Crystal	Space group	Case	Theory	Remark	Result
Mo(110) (clean surface)	-	C atom (bonded to 3 H and N; C-N 1.45 Å) of intact adsorbed Mo(NMe2)4, 0.89 nm⁻² coverage	r2SCAN ΔSCF on r2SCAN+rVV10 geometries	its lab check passed, but had no case like this; partly dissociated, with a bond stretched by over 18%; the hole is probably overscreened in this small cell; a charge-transfer final state, so the main line may lie higher	core-level C 1s binding energy (from the Fermi level, calibrated to one measured line) 286.44 eV
amorphous indium gallium zinc oxide with an atomic ratio of In:Ga:Zn = 2:3:1	-	Ga atom (bonded to 5 O at 1.88 to 2.04 Å), no defects, quench #5	LAK on r2SCAN geometries	such values missed their lab check; a learned potential made the glass	quadrupole coupling C_Q of ⁷¹Ga 24.4 MHz
amorphous indium gallium zinc oxide with an atomic ratio of In:Ga:Zn = 5:1:6	-	O atom (bonded to 1 In, 1 Ga and 1 Zn; 2.98 Å from the defect) at an O vacancy with one H 2.7 Å away (charge -1; as H on metal; the missing O was bonded to 2 In and 2 Zn; the metals nearest to the vacant site are In at 1.7 Å, Zn at 1.9 Å, In at 2.0 Å, Zn at 2.7 Å and Ga at 3.6 Å)	r2SCAN meta-GGA	not checked against measurements; a learned potential made the glass; it may ionize in a larger cell; metals trap two of the electrons, and in HSE06 such forms are almost never as stable as charge +1; without the cell's charged background, about 0.2 eV higher per unit of positive charge; with the core hole its sign may differ	initial-state O 1s binding-energy shift (relative to its element's mean in the defect-free film) 0.51 eV; initial-state O 1s binding-energy shift (relative to the same atom without the defect) 0.25 eV
an extra Ag atom in hydrogenated amorphous silicon carbonitride (SiCN:H) with 39% H	-	charge -1, Fermi level at mid-gap, mean over cells' lowest sites	r2SCAN meta-GGA	not checked against measurements; the glass is a bond-switching model	solution energy (against bulk Ag) 1.86 eV; solution energy (against a free Ag atom) -1.02 eV
SiH3Cl* → SiH2Cl* + H* on Cl-precovered Ni/Si-terminated NiSi(111) (6.9 Cl/nm²)	-	supercell area of 1.16 nm²	rev-vdW-DF2	this method missed its lab check on clean surfaces' barriers	activation barrier from the adsorbed reactant 0.58 eV
Ir(100) slab, initially bare, with O surface coverage of 3.4 atoms per square nanometre	-	reaction 1/2 O2(g) → O(surface), 1.18 nm² supercell	r2SCAN+rVV10	this method missed its lab check	mean reaction energy (from zero up to this coverage) -2.19 eV; mean reaction energy (from 0.9 per nm² up to this coverage) -2.22 eV
MgO	Fm-3m	Tc on Mg's site, net spin 3 μB at charge +2 and 2 μB at charge +1	r2SCAN meta-GGA	this method missed its lab check	transition level above valence band (+2/+1) 2.34 eV; transition level below conduction band (+2/+1) 3.35 eV
gaseous TeO	-	name: tellurium monoxide	G0W0@ωB97X-D3(BJ)//ωB97X-D3(BJ)	not checked against measurements	binding energy of occupied level 1 (counted from the highest, with levels of like energy grouped) 9.4 eV; binding energy of occupied level 2 (counted from the highest, with levels of like energy grouped) 11.2 eV; binding energy of occupied level 3 (counted from the highest, with levels of like energy grouped) 12.3 eV; binding energy of occupied level 4 (counted from the highest, with levels of like energy grouped) 13.0 eV; binding energy of occupied level 5 (counted from the highest, with levels of like energy grouped) 18.2 eV; binding energy of occupied level 6 (counted from the highest, with levels of like energy grouped) 19.7 eV
octafluorocyclobutane adsorbed on bare Ni(111)	-	associative (non-dissociative) adsorption at 1.20 nm⁻²	r2SCAN+rVV10	-	net Bader charge on the adsorbate -0.09 e; work function change on adsorption -0.25 eV; magnitude of the adsorbate's Hirshfeld spin moment 0.00 μB
an O vacancy near the interface of SiO2 on the polar faces of 4H-SiC	-	5.2 Å into the amorphous SiO2 from interface 1, the Si face, (0001), of 4H-SiC against SiO2, total charge 0, reaction: Si-Si + a free H atom → Si• + H-Si, or a bridge of H	LC-ωPBE + transition-state theory with a kT/h prefactor	one path at one site in one model; more than one step, with one saddle converged; not checked against measurements	log10 of the zero-point-corrected reverse rate per second (at 125 °C) -12.2; log10 of the zero-point-corrected reverse rate per second (at 400 °C) -1.7
Ni2Al3	P-3m1	B trapped at a vacancy of Al, the lowest of the inequivalent Al sites, B next to 6 Ni and 6 Al	r2SCAN meta-GGA	rough, from a coarse k-mesh	relaxation volume -9.3 Å³
an antiparallel bilayer of CdI2-type ZnCl2 on PtS2 with its upper layer shifted 1/6 of the cell's long diagonal from AbC CbA stacking	-	sites lettered from the bottom, anions in capitals, strained to a common lattice, AbC AcB is at 1/3	r2SCAN+rVV10	not checked against measurements	energy relative to AbC AcB stacking 36.49 meV per unit cell; interlayer spacing between the facing atomic planes 3.458 Å; electrostatic potential step (vacuum above minus below) 97.8 mV
RuSi	Pm-3m	Mo migration by the vacancy mechanism, on Ru's site, paired with a vacancy of Ru	PBEsol on r2SCAN geometries	the same calculation in r2SCAN missed its lab check; may not be converged with the cell's size; an upper bound	activation energy of diffusion at a fixed vacancy concentration 3.71 eV
the reaction MoBr* + H* → Mo* + HBr* on Mo/Si-terminated tetragonal MoSi2(110)	-	-	rev-vdW-DF2	this method puts whole depositions too far uphill	reaction energy (each species adsorbed separately) 1.86 eV
interstitial O near the orthorhombic Hf0.5Zr0.5O2(100)/amorphous SiO2 interface	-	0.1 Å into the orthorhombic Hf0.5Zr0.5O2 from interface 1, bonded to 2 Hf + 1 Zr at charge +1, bonded to 1 Hf + 1 Si + 1 Zr at charge -2	HSE06 hybrid DFT	one site in one model; a metastable level; the defect moves or rebonds away from this site; this method missed its lab check; includes rebonding	vertical level above valence band of orthorhombic Hf0.5Zr0.5O2 (charge -1 to -2) 3.90 eV; relaxation energy after the vertical transition (charge -1 to -2) 2.37 eV; mass-weighted displacement ΔQ between the charge states (-1/-2) 6.5 amu^½ Å
a-SiOCN (11 at.% H, Si40O40N18C10H14 supercell)	-	reaction Si-C + HCl → Si-Cl + H-C of one molecule with one Si-C bond, at one 2.03 Å bond picked for a low transition state, with the attacked Si bonded to 1 O, 1 N and 2 C, and the leaving C to 4 Si at angles of 99°, 115° and 116° to the bond, at the transition state	r2SCAN+rVV10	the glass is a bond-switching model; the highest of 2 saddles	imaginary wavenumber with the rest of the glass held still 725 cm-1; distance from the attacked Si to the leaving C 2.28 Å; distance from the attacked Si to the molecule's Cl 3.18 Å; distance from the molecule's Cl to the transferred H 1.77 Å; distance from the leaving C to the transferred H 1.34 Å
heavily beryllium-doped AlP (F-43m, 1.5×10²¹ dopant atoms/cm³ on 6.25% of the aluminum sites)	-	neutral dopants arranged periodically, fixed undoped r2SCAN cell, without spin-orbit interaction	r2SCAN meta-GGA	the same calculation in HSE06 missed its lab check	optical effective mass (undoped host with as many holes in rigid bands) 0.666 m_e; unscreened plasma energy (undoped host with as many holes in rigid bands) 1.77 eV
glassy InGaZnO4	-	O atom (neighbours Zn at 2.07 Å (which has 5 O), In at 2.09 Å (4 O), In at 2.12 Å (5 O), Zn at 2.13 Å (4 O); 2.48 Å from the defect) at an O vacancy holding one H (charge 0; as H on metal; the missing O was bonded to 2 In and 1 Zn; nearest metals In at 2.0 Å, In at 2.0 Å, Zn at 2.2 Å, Ga at 2.9 Å and Ga at 3.0 Å)	HSE06 on r2SCAN geometries	not checked against measurements; a learned potential made the glass; it may ionize in a larger cell; this form is never the stable one in HSE06	isotropic ¹⁷O hyperfine coupling -29.0 MHz; principal ¹⁷O hyperfine value (smallest in size) -18.4 MHz; principal ¹⁷O hyperfine value (middle in size) -18.5 MHz; principal ¹⁷O hyperfine value (largest in size) -50.1 MHz
(10-10) surface of AlN with one OH group bonded to each outermost aluminum and one hydrogen atom to each outermost nitrogen	-	band of the Al-O stretch of OH bonded to Al and Mo (one mode per cell) at the reacting site after the step O-H* + MoO2Cl2 → O-MoO2Cl* + HCl, 0.9 nm² surface cell	r2SCAN+rVV10	the product may have lower forms	harmonic wavenumber 755 cm-1; harmonic wavenumber with D in place of H 761 cm-1
B-Ta2O5	C2/c, #15	hafnium-on-tantalum substitution, μi = μi(pure element) for every species	HSE06 hybrid DFT	a hybrid suits this metal reservoir poorly; not checked against measurements	formation energy with Fermi level at valence band top (charge +1) 0.10 eV
breaking of the In-P bond in a cluster model of InP, In(OH)2(H2O)-PH2, on reaction with HF in the aqueous phase	-	2 extra explicit H2O, [etchant] = 1 M, incoming ligand coordinates to the metal first	LC-ωPBE-D3(BJ)/SMD//B3LYP-D4	this method missed its lab check; includes the metal's uptake of water; the metal may hold too few waters	Gibbs energy of the product complex relative to the separated reactants (25 °C) 5.8 kJ/mol
W	Im-3m, #229	ordered alloy formed by replacing 1 out of every 16 W atoms with Mo, W15Mo cell in Pm-3m, no net charge, uniaxial-stress tension in [100], other stress components zero	RPBE	not checked against measurements; earlier instabilities weren't tested; too small to tell from the k-mesh's error	change in the ideal tensile strength from the pure host's 0.0 %
amorphous indium gallium zinc oxide with an atomic ratio of In:Ga:Zn = 10:1:1	-	In atom (bonded to 4 O; to 5 O without the defect; 2.76 Å from the defect) at interstitial H (charge +1; as a hydroxyl; nearest metals In at 2.6 Å, In at 2.6 Å, Zn at 2.7 Å, In at 2.8 Å and In at 3.3 Å)	r2SCAN meta-GGA	such values missed their lab check, which had only other elements; a learned potential made the glass	quadrupole coupling C_Q of ¹¹⁵In -267 MHz; field-gradient asymmetry η 0.24
reaction Al(CH3)3* → Al(CH3)2* + CH3* on Al-terminated θ-CuAl2(001) precovered with 1.1 iPr-amd per nm²	-	1.83 nm² cell, iPr-amd: N,N'-diisopropylacetamidinate	RPBE//rev-vdW-DF2	the clean surface's cell may differ in width	energy of the transition state less that on the clean surface, both relative to the gas 0.48 eV
a shorted capacitor of tetragonal (P4mm) BaTiO3 (001) on SrO-ended SrRuO3(001) and under Al(001)	-	17 cation planes thick, ending in TiO2, cubic perovskite SrRuO3 and fcc Al strained to fit the film, abrupt single-domain model, polarized away from the top interface, reached by spontaneous reversal from the opposite polarity	RPBE on r2SCAN+rVV10 geometries	the same calculation in HSE06 missed its lab check; an electrode reconstructed; carriers spilled into the film in r2SCAN+rVV10, so barriers and fields reflect a pinned band edge, not the interface	electron barrier (interface that the polarization points away from) -0.31 eV; electron barrier (interface that the polarization points toward) 0.06 eV; hole barrier (interface that the polarization points away from) 2.22 eV; hole barrier (interface that the polarization points toward) 1.86 eV
bixbyite In2O3	-	magnesium-on-indium substitution paired with fluorine at an interstitial site, charge -1, spin 1/2, on the In site with 6 O at a mean 2.18 Å, about C1 symmetry, nucleus: O with 1 Mg at 2.01 Å and 2 In at 2.18 to 2.26 Å, with the most spin	r2SCAN on HSE06 geometries	a lower, rearranged state exists; in a test radical the isotropic part was over 25% off the all-electron value	isotropic ¹⁷O hyperfine coupling a -100 MHz; axial ¹⁷O hyperfine coupling b (A∥ = a + 2b) -124 MHz
CH3 adsorbate on Ru(10-15) with a preadsorbed chd density of 1.2 nm⁻²	-	1.69 nm² cell, chd: 1,3-cyclohexadiene	optB88-vdW//rev-vdW-DF2	the same calculation in rev-vdW-DF2 missed its lab check on clean surfaces; the clean surface's cell may differ in width	change in adsorption energy from the clean surface (positive if weaker) 0.16 eV
the reaction Ti(CH3NCH2)(N(CH3)2)Cl2* → Ti(N(CH3)2)Cl2* + CH3NCH2* on Si-terminated C49-TiSi2(021) (axes a < c < b)	-	-	r2SCAN+rVV10//rev-vdW-DF2	this method puts whole depositions too far uphill	reaction energy (each species adsorbed separately) 0.21 eV
fluorinated (-111) facet of m-ZrO2 carrying 18.0 F per nm²	-	recoil ejection of ZrF from the surface, Zr at z_top − 2.30 Å (z_top = highest atom), ZrF kicked as one unit along the outward normal with its shared ligands, bonded to the surface via 3 Zr-O, 3 Zr-F and 1 F-Zr, A = 1.33 nm², T = 0 K	HSE06 on r2SCAN geometries	not checked against measurements	frozen-atom removal energy (to take neutral ZrF far away with every atom frozen) 18.60 eV
amorphous In-Ga oxide (In:Ga = 2:1)	-	O atom (neighbours Ga at 2.03 Å (which has 6 O), In at 2.06 Å (6 O), In at 2.14 Å (6 O), In at 2.65 Å (6 O)), defect-free, quenched sample 3, 1 eV broadening, energy scale calibrated to ZnO's measured peak	r2SCAN with a full core hole	not checked against measurements; a learned potential made the glass	peak cross-section of the O K-edge absorption (1st of 3 peaks) 0.72 Mb; peak cross-section of the O K-edge absorption (2nd of 3 peaks) 0.80 Mb; peak cross-section of the O K-edge absorption (3rd of 3 peaks) 1.00 Mb
Al1 Cu3	Pmmn, #59	C at a vacancy of Cu near Cu on Al's site, with b the longer of the a and b axes	PBEsol + defect scattering theory	not checked against measurements; another form has nearly the same energy	residual resistivity in the dilute limit (averaged over directions) 12.8 μΩ cm per at.%
Al–Si co-doped polar o-phase ZrO2 (Pca2_1) with Al on 6.25% and Si on 3.12% of cation sites, compensated by vacancies on 1.56% of O sites	-	0 GPa, one Zr29Al2SiO63 quasirandom supercell, spatially uniform +P to −P switching, cross-plane oxygen motion through Pbcm	r2SCAN+rVV10	not checked against measurements; the polar phase is strongly distorted	switching barrier 146.1 meV per formula unit; energy of the reversed state relative to the start, with the dopants left in place 13.3 meV per formula unit; spontaneous polarization (half the charge switched along c) 83.2 μC/cm²